orthorhombic Sr₂Au₅Zn₅ intermetallic (Pmmm) was studied in r2SCAN, where its ρλ along the worst axis equals 18.2 ×10⁻¹⁶ Ω m².
Within r2SCAN, trigonal PtAgAsO₆ (P3̄1c) is found to have an arsenic 4p occupation number per atom of 1.1, an arsenic 4p band centre (filled states only, Fermi level at zero) of -6.21 eV, an oxygen 2p occupation number per atom of 4.9 and an oxygen 2p band centre (filled states only, Fermi level at zero) of -3.73 eV.
tetragonal barium zirconium titanium oxide Ba₄Zr₃TiO₁₂ (I4mm) was studied in HSE06, where its computed band gap with SOC equals 4.14 eV.
Within r2SCAN, monoclinic Na₂Lu₃Te₄O₁₂I₃ (P2/c) is found to have a lutetium 5d occupation number per atom of 1.1, an occupied Lu 5d band center relative to the valence band maximum of -4.29 eV, a lutetium 4f occupation number per atom of 14, an occupied Lu 4f band center relative to the valence band maximum of -3.45 eV, a tellurium 5s occupation number per atom of 1.4 and an occupied Te 5s band center relative to the valence band maximum of -9.29 eV.
Within r2SCAN, monoclinic Sc₄Se₅S (C2/m) is found to have a stiffness coefficient c46 of -5.4 GPa.
Within r2SCAN, La2Cu4ZnGa3 (P-4m2) is found to have a V_zz(La) of 5.65 ×10²¹ V/m², an asymmetry parameter of the electric field gradient at La of 0.50, a size of the La NMR quadrupolar coupling C_Q of 28.1 MHz, a position of the highest-frequency peak in the lanthanum NQR spectrum of 5.87 MHz, a V_zz(Zn) of 2.21 ×10²¹ V/m² and an asymmetry parameter of the electric field gradient at Zn of 0.00.
cubic cobalt gallium germanide Co₂GaGe (Fm3̄m) was studied in r2SCAN, where its NN Co–Ga separation equals 2.48 Å and its NN Co–Ge separation equals 2.48 Å.
Within r2SCAN shifted to the HSE06 gap, monoclinic barium calcium iron nitride BaCaFeN₂ (C2/m) is found to have a long-wavelength refractive index of 2.72, an ε_∞ of 7.39, a refractive index n (λ = 589 nm) of 3.34, a static electronic birefringence of 0.407, a birefringence at 589 nm of 0.987 and a photon energy at which the direct absorption coefficient reaches 1 μm⁻¹ of 1.73 eV.
monoclinic La₂SrTeO₇ (P2₁/c) was studied in r2SCAN, where its conduction-band density-of-states effective mass equals 0.68 m_0, its effective density of states at the conduction band edge at 300 K equals 1.4e+19 cm⁻³, its ΔE to next CB equals 0.31 eV, its effective mass of holes equals 5.6 m_0, its density-of-states mass m_d* for holes equals 6.9 m_0 and its N_v at 300 K equals 4.6e+20 cm⁻³.
Within r2SCAN, Sr2CoPtN (P4/mmm) is found to have a stiffness coefficient c11 of 136 GPa, a stiffness coefficient c12 of 37.6 GPa, a stiffness coefficient c13 of 31.6 GPa, a stiffness coefficient c33 of 245 GPa, a stiffness coefficient c44 of 24.3 GPa and a stiffness coefficient c66 of 38.8 GPa.
tetragonal SrIr₄Sn₆ intermetallic (I4̄2m) was studied in r2SCAN, where its L* equals 75, its CIELAB a* equals -6, its CIELAB yellow-blue coordinate b* equals 0.00 and its CIELAB chroma C* equals 6.
Within r2SCAN, Fe2IrPd (P4/mmm) is found to have a DOS at the Fermi level of 0.65 per eV per atom.